First-principles data

crystal & space group & case & functional & spin–orbit-corrected G₀W₀(r²SCAN) bandgap [eV] & conduction band edge spin splitting (r2SCAN+G0W0 with SOC) [eV] & r2SCAN+G0W0+SOC separation between the conduction band edge and the lowest unoccupied d state [eV] \\
\hline
VF$_{4}$ (vanadium(IV) fluoride) & P2$_{1}$/c & start: r²SCAN & spin-polarised G0W0 from r2SCAN (with r2SCAN+U's spin-orbit coupling added) & 3.96 & 0.00 & 0.00 \\
Mg$_{3}$CoO$_{4}$ & Pm$\bar{3}$m & start: r²SCAN & spin-polarised G0W0 from r2SCAN (with r2SCAN+U's spin-orbit coupling added) & 3.52 & 0.00 & 0.00 \\
HfTaMoO6 & P42nm & start: r²SCAN & spin-polarised G0W0 from r2SCAN (with r2SCAN+U's spin-orbit coupling added) & 2.67 & 0.00 & 0.00 \\
NiTeO$_{3}$ (nickel(II) tellurite) & P6$_{3}$ & start: r²SCAN & spin-polarised G0W0 from r2SCAN (with r2SCAN+U's spin-orbit coupling added) & 4.16 & 0.00 & 0.00 \\